crystal	functional	remark	log10 of the high-pressure-limit rate constant (cm³ molecule⁻¹ s⁻¹) at 100 °C	log10 of the high-pressure-limit rate constant (cm³ molecule⁻¹ s⁻¹) at 200 °C	log10 of the high-pressure-limit rate constant (cm³ molecule⁻¹ s⁻¹) at 300 °C	log10 of the high-pressure-limit rate constant (cm³ molecule⁻¹ s⁻¹) at 400 °C
homogeneous gas reaction in which Ir(CH2CHCH2)(CO)2 oxidatively adds HI to afford IrH(CH2CHCH2)I(CO)2	transition-state theory with Eckart tunneling on ωB97M-V//ωB97X-D3(BJ)	this method missed its lab check on rates; overstated, as the saddle lies below the reactants; may be far slower at low pressure	-12.5	-12.8	-13.0	-13.1